{"compound": "zinc aluminate spinel (1 0 0)", "space_group": "Fd-3m", "system": "half a layer of Zn termination above 2 O, from the bulk band edges", "method": "HSE", "EA [eV]": 1.3}
{"compound": "ScGeTaO6", "space_group": "P42nm", "system": "neutral O vacancy, Wyckoff 4c, x = 0.2, y = 0.2, z = 0.18, oxygen-rich", "method": "r²SCAN", "E_f [eV]": 5.3}
{"compound": "o-hafnia", "space_group": "Pca21", "system": "La-for-Hf substitution paired with an Y-for-Hf substitution", "method": "HSE", "binding energy Eb (> 0 is attractive) for (La_Hf–Y_Hf)^× from La_Hf^× + Y_Hf^× [eV]": 0.74, "binding energy Eb (> 0 is attractive) for (La_Hf–Y_Hf)′′ from La_Hf′ + Y_Hf′ [eV]": -0.12}
{"compound": "ordered Cd0.8Zn0.2S", "space_group": "R3m", "system": "S-on-Zn antisite, at the allowed chemical potentials that minimize its formation energy", "method": "r²SCAN with HSE06 band edges", "formation energy E_f of the defect with charge +2 for a Fermi level at the top of the valence band [eV]": 0.63, "formation energy E_f of the defect with charge +1 for a Fermi level at the top of the valence band [eV]": 0.67, "formation energy E_f of the defect with charge 0 for a Fermi level at the top of the valence band [eV]": 1.32, "formation energy E_f of the defect with charge -1 for a Fermi level at the top of the valence band [eV]": 3.13, "formation energy E_f of the defect with charge -2 for a Fermi level at the top of the valence band [eV]": 5.00}
{"compound": "ReO3-type uranium(VI) oxide", "system": "Sb-for-U substitution", "method": "r²SCAN with HSE06 band edges", "remark": "The perfect crystal gains by a distortion that a defect or a carrier set off in another calculation, so it is probably unstable at 0 K, and these numbers are for the undistorted form", "N_unpaired (q = 0)": 1, "N_unpaired (q = -1)": 0.00}
{"compound": "AuAgO2", "space_group": "P21/c", "system": "C-for-O substitution", "method": "r²SCAN with HSE06 band edges", "remark": "further charges may be stable", "N_unpaired (q = 0)": 0.00, "N_unpaired (q = -1)": 1}
{"compound": "ZrZnCl6", "space_group": "P-31c", "method": "r²SCAN+rVV10", "NN Zn–Cl separation [angstrom]": 2.46, "NN Zr–Cl separation [angstrom]": 2.48}
{"compound": "Ge4SeS3", "space_group": "P-1", "system": "S on Ge's site, site 2i at 0.24 0.86 0.37", "method": "r²SCAN+rVV10 with HSE06 band edges", "transition level ε(0/-2) measured from the VBM [eV]": 0.64, "transition level ε(0/-2) measured down from the CBM [eV]": 0.99}